With PBEsol, we obtain for orthorhombic LiBF₄ (lithium tetrafluoroborate) (Cmcm) (remark: without LO-TO splitting) a highest phonon wavenumber at q = 0 (without LO–TO splitting) of 1091 cm⁻¹.
With LDA, we obtain for orthorhombic AgHg₂GaSe₂S₂ (Fmm2) an arithmetic mean of the Voigt and Reuss shear moduli of 17.70 GPa, an E_VRH of 48.73 GPa, a highest phonon frequency at q = 0 for the cell used in the calculation of 323.1 cm⁻¹, an alloy formation enthalpy from the I4̄2m parent compounds AgHg₂GaSe₄ and AgHg₂GaS₄ of 5.191 meV per atom, a Poisson's ratio (Voigt–Reuss–Hill average) of 0.376 and a longitudinal wave speed cL in a polycrystal of 3.603 km s⁻¹.
Calculations on NaCl-type gallium telluride (+6.75% shear strain between [001] and [110]) with LDA yield a wavenumber of the lowest-lying optical phonon at the Brillouin zone centre (negative if imaginary) of 86.03 cm⁻¹.
With r2SCAN-L, we obtain for cubic MgPd₂As (Fm3̄m) a cell volume per atom of 16 Å3/atom.
With TASK, we obtain for cubic Cs₂SrHgCl₆ (Fm3̄m) a computed minimum vertical band gap of 4.424 eV.
Calculations on hexagonal SrMgGa₄ (P6̄m2) with HSE06 yield a N(E) within ~0.2 eV of EF of 0.222 states/eV per atom, an arithmetic mean of the Voigt and Reuss shear moduli of 27.82 GPa, an E_VRH of 69.55 GPa, an elastic constant C11 of 106.7 GPa, an elastic constant C12 of 39.86 GPa and an elastic constant C13 of 29.97 GPa.
With RPA@PBEsol, we obtain for rhombohedral MnHgSe₂ (R3̄m) (remark: doubtful: it includes the strain energy of another functional's geometry) a heat of formation of -0.4 eV per atom.
With HSE03, we obtain for hexagonal KNaS (P6₃/mmc) a computed VBM–CBM gap of 3.1 eV.